DFT-LDA gives the (111) face of L12 MgAg3 (9.4 Å film) (remark: doubtful: it includes the strain energy of another functional's geometry) a surface energy of 1.11 J/m².

GGA-PBEsol gives the (0001) face of InGaO3 (R-3) (4.8 Å film) (remark: doubtful: it includes the strain energy of another functional's geometry) a surface energy of 1.24 J/m².